PbMn2O6 (P-31m, no. 162) by SevenNet-l3i5 (machine-learned potential) (remark: not the ground state) => shear modulus (Hill average) 61.67 GPa, Young's modulus (Hill average) 158.1 GPa, elastic constant C11 226.4 GPa, elastic constant C12 95.78 GPa, elastic constant C13 74.19 GPa, elastic constant C33 163.8 GPa
LaZrPd2Ge2 (P-3m1, no. 164) by SevenNet-0 (machine-learned potential) => shear modulus (Hill average) 23.12 GPa, Young's modulus (Hill average) 64.34 GPa, elastic constant C11 161.0 GPa, elastic constant C12 109.1 GPa, elastic constant C13 77.55 GPa, elastic constant C33 96.72 GPa
RbKAuAs (Ama2, no. 40) by DFT-PBEsol => shear modulus (Hill average) 9.27 GPa, Young's modulus (Hill average) 24.29 GPa, energy relative to the P21/m structure 2.38 meV/atom, Poisson's ratio (Hill average) 0.310, longitudinal speed of sound in a polycrystal 2.491 km/s
SnPb3S8 (R-3) by PET-OMat-S (machine-learned potential) => shear modulus (Hill average) 9.99 GPa, Young's modulus (Hill average) 27.61 GPa, highest zone-centre vibration of the computed cell 463.9 cm⁻¹, Poisson's ratio (Hill average) 0.382, longitudinal speed of sound in a polycrystal 3.256 km/s, transverse speed of sound in a polycrystal 1.421 km/s
Ba2ZnSn (Fm-3m, no. 225) by PBEsol+D3(BJ) => shear modulus (Hill average) 18.80 GPa, Young's modulus (Hill average) 47.27 GPa, elastic constant C11 48.23 GPa, elastic constant C12 24.62 GPa, elastic constant C44 25.68 GPa, Poisson's ratio (Hill average) 0.258
Ca2NF (Fd-3m) by PET-MAD-S 1.6 (machine-learned potential) => shear modulus (Hill average) 51.85 GPa, Young's modulus (Hill average) 125.8 GPa, elastic constant C11 130.4 GPa, elastic constant C12 44.65 GPa, elastic constant C44 58.88 GPa, highest zone-centre vibration of the computed cell 536.6 cm⁻¹
ordered CdS0.8Te0.2 (I-4, no. 82) by Stillinger-Weber (force field) => shear modulus (Hill average) 35.42 GPa, Young's modulus (Hill average) 88.00 GPa, elastic constant C11 99.92 GPa, elastic constant C12 33.28 GPa, elastic constant C13 37.29 GPa, elastic constant C33 96.32 GPa
MgZn4SeTe4 (Imm2, no. 44) by DFT-PBEsol => shear modulus (Hill average) 21.42 GPa, Young's modulus (Hill average) 56.16 GPa, Poisson's ratio (Hill average) 0.311, longitudinal speed of sound in a polycrystal 3.853 km/s, transverse speed of sound in a polycrystal 2.019 km/s
ordered MgSe0.5Te0.5 (P4/mmm, no. 123) by DFT-PBEsol => shear modulus (Hill average) 37.25 GPa, Young's modulus (Hill average) 91.61 GPa, elastic constant C11 106.2 GPa, elastic constant C12 33.98 GPa, elastic constant C13 28.74 GPa
Ti4V2CN5 (P3m1, no. 156) by PET-OMAD-S (machine-learned potential) => shear modulus (Hill average) 149.9 GPa, Young's modulus (Hill average) 379.5 GPa, elastic constant C11 518.6 GPa, elastic constant C12 166.4 GPa, elastic constant C13 124.2 GPa, elastic constant C33 565.4 GPa
CdHg4Se2Te3 (I-4m2, no. 119) by PET-MAD-S 1.6 (machine-learned potential) => shear modulus (Hill average) 11.04 GPa, Young's modulus (Hill average) 30.41 GPa, elastic constant C11 62.11 GPa, elastic constant C12 24.13 GPa, elastic constant C13 37.21 GPa, elastic constant C33 49.01 GPa
Sc4Se3S (Pm-3m) by PET-OMAD-S (machine-learned potential) => shear modulus (Hill average) 44.65 GPa, Young's modulus (Hill average) 115.4 GPa, elastic constant C11 231.9 GPa, elastic constant C12 22.98 GPa, elastic constant C44 23.15 GPa, Poisson's ratio (Hill average) 0.292
In3Al2As3Sb2 (R3m, no. 160) by PET-OMat-S+D3(BJ) (machine-learned potential) => shear modulus (Hill average) 24.90 GPa, Young's modulus (Hill average) 64.66 GPa, elastic constant C11 90.06 GPa, elastic constant C12 36.23 GPa, elastic constant C13 31.57 GPa, elastic constant C33 102.8 GPa
RbNaMg2P2 (P4mm, no. 99) by BEEF-vdW => shear modulus (Hill average) 14.79 GPa, Young's modulus (Hill average) 37.45 GPa, elastic constant C11 74.58 GPa, elastic constant C12 5.61 GPa, elastic constant C13 14.81 GPa
LiAlTe2O8 (C2/m, no. 12) by DFT-PBEsol => shear modulus (Hill average) 30.01 GPa, Young's modulus (Hill average) 71.38 GPa, Poisson's ratio (Hill average) 0.189, longitudinal speed of sound in a polycrystal 4.133 km/s, transverse speed of sound in a polycrystal 2.559 km/s
Na5CuSbAs (R3m, no. 160) by PET-MAD-S 1.6 (machine-learned potential) => shear modulus (Hill average) 9.71 GPa, Young's modulus (Hill average) 25.76 GPa, elastic constant C11 45.36 GPa, elastic constant C12 21.92 GPa, elastic constant C13 5.96 GPa, elastic constant C33 63.50 GPa
Ba2Zn2SiSn (P-6m2, no. 187) by MACE-MPA-0 (machine-learned potential) => shear modulus (Hill average) 21.66 GPa, Young's modulus (Hill average) 54.84 GPa, elastic constant C11 79.51 GPa, elastic constant C12 33.56 GPa, elastic constant C13 22.46 GPa, elastic constant C33 49.52 GPa
TiSi3O8 (Cmmm, no. 65) by PET-OMAD-S (machine-learned potential) => shear modulus (Hill average) 172.7 GPa, Young's modulus (Hill average) 426.1 GPa, Poisson's ratio (Hill average) 0.234, longitudinal speed of sound in a polycrystal 10.81 km/s, transverse speed of sound in a polycrystal 6.375 km/s, elastic Debye temperature 1032 K
Ta2W3C5 (Amm2, no. 38) by MACE-MPA-0 (machine-learned potential) => shear modulus (Hill average) 186.0 GPa, Young's modulus (Hill average) 484.8 GPa, Poisson's ratio (Hill average) 0.303, longitudinal speed of sound in a polycrystal 6.614 km/s, transverse speed of sound in a polycrystal 3.515 km/s, elastic Debye temperature 530.1 K
InB2N2P (I-4m2, no. 119) by DFT-PBEsol => shear modulus (Hill average) 117.8 GPa, Young's modulus (Hill average) 292.4 GPa, elastic constant C11 360.5 GPa, elastic constant C12 49.92 GPa, elastic constant C13 127.9 GPa, elastic constant C33 380.7 GPa
LiSc2BiO6 (R3, no. 146) by MACE-MPA-0+D3(BJ) (machine-learned potential) => shear modulus (Hill average) 55.52 GPa, Young's modulus (Hill average) 143.4 GPa, elastic constant C11 202.4 GPa, elastic constant C12 92.58 GPa, elastic constant C13 65.38 GPa, elastic constant C33 186.7 GPa
Cs2CdSnCl6 (Fm-3m) by PET-OMat-S (machine-learned potential) => shear modulus (Hill average) 11.71 GPa, Young's modulus (Hill average) 30.64 GPa, elastic constant C11 50.31 GPa, elastic constant C12 14.86 GPa, elastic constant C44 8.82 GPa, Poisson's ratio (Hill average) 0.309
AlAsSiS (P3m1, no. 156) by PET-MAD-S 1.6+D3(BJ) (machine-learned potential) => shear modulus (Hill average) 23.35 GPa, Young's modulus (Hill average) 58.07 GPa, elastic constant C11 129.9 GPa, elastic constant C12 32.53 GPa, elastic constant C13 14.40 GPa, elastic constant C33 33.47 GPa
Sr3ZnN2O (P4/mmm) by MACE-MPA-0+D3(BJ) (machine-learned potential) => shear modulus (Hill average) 36.88 GPa, Young's modulus (Hill average) 94.56 GPa, elastic constant C11 124.8 GPa, elastic constant C12 38.59 GPa, elastic constant C13 36.91 GPa, elastic constant C33 184.9 GPa